DFT results

* hexagonal CdTe, temperature: 900, bands: hse06, carriers: electrons, doping: 19: AMSET without the carriers' screening of phonons (r2SCAN's bands fitted to HSE06's, with spin-orbit coupling) ratio of POP to total scattering rate for electrons in the pristine crystal at T = 900 K 94 %, polar optical phonon scattering rate of electrons in the pure crystal at 900 K 96.5 per ps, electrical conductivity σ calculated with AMSET for 10¹⁹ cm⁻³ electron doping at 900 K 172 S/cm, AMSET thermopower at n = 10¹⁹ cm⁻³ and T = 900 K -169 μV/K
* Tl2Ni2O7 [Imma]: AMSET without the carriers' screening of phonons (r2SCAN's bands fitted to HSE06's, with spin-orbit coupling) ratio of POP to total scattering rate for electrons in the pristine crystal at T = 900 K 94 %, n-type power factor anisotropy at 900 K (AMSET, best-axis peak over worst-axis value at the same doping) 1.1, peak n-type thermoelectric power factor S²σ at 900 K along the most favorable axis, from AMSET 4.6 μW/(cm K²), electrical conductivity σ calculated with AMSET for 10¹⁹ cm⁻³ electron doping at 900 K 1 S/cm, AMSET-calculated mobility at 900 K for an electron concentration of 10¹⁹ cm⁻³ 0.0 cm²/Vs
* Y2Mo4O15 [P21/c]: AMSET without the carriers' screening of phonons (r2SCAN's bands fitted to HSE06's, with spin-orbit coupling) ratio of POP to total scattering rate for electrons in the pristine crystal at T = 900 K 96 %, n-type power factor anisotropy at 900 K (AMSET, best-axis peak over worst-axis value at the same doping) 1.4, peak n-type thermoelectric power factor S²σ at 900 K along the most favorable axis, from AMSET 0.1 μW/(cm K²), electrical conductivity σ calculated with AMSET for 10¹⁹ cm⁻³ electron doping at 900 K 0.00 S/cm, AMSET-calculated mobility at 900 K for an electron concentration of 10¹⁹ cm⁻³ 0.0 cm²/Vs
* stannite CdCu2SiTe4 [I-42m], temperature: 900, bands: hse06, carriers: electrons, doping: 19: AMSET without the carriers' screening of phonons (r2SCAN's bands fitted to HSE06's, with spin-orbit coupling) ratio of POP to total scattering rate for electrons in the pristine crystal at T = 900 K 78 %, polar optical phonon scattering rate of electrons in the pure crystal at 900 K 50.1 per ps, AMSET thermopower at n = 10¹⁹ cm⁻³ and T = 900 K -328 μV/K